Calculated properties

Crystal & Symmetry & Case & Method & Remark & Net spin moment of the cell [μB] \\
\hline
Co₄IrRu₂Ti & C2/m & neutral Ti vacancy (V_Ti), 32-atom cell & HSE12 & doubtful: the cells may be in different spin or electronic states, so their differences needn't come from the stated change & 37.09 \\
titanium disulfide & I4₁/amd & Sr replacing Ti (Sr_Ti), 1 in 8 & HSE06 & doubtful & 0.000 \\